Simulation summary

Formula & System & Method & Magnetic moment [μB per atom] \\
\hline
Ni & (110) slab, thickness ~7 Å, Pt replacing the outermost Ni atoms & PBEsol & 0.59 \\